{"compound": "rutile GeO2", "system": "substitutional N impurity at the O site, spin magnetic moments of 1 and 0 μB in charge states +4 and +3, respectively, metastable in charge state +3", "method": "HSE06", "remark": "it has rearranged away from the named sites; the same atoms are lower as another defect; one charge is never the lowest (negative U); such energies were too low in their lab check", "vertical emission energy if radiative (electron capture at charge +4) [eV]": 1.40, "vertical photoionization energy (hole release from charge +4) [eV]": 2.38}